Calculated properties

Compound  Symmetry  Functional  Resistivity–mean free path product along the worst axis [×10⁻¹⁶ Ω m²]
Ca5ZnPb3  P63/mcm  r2SCAN  43.7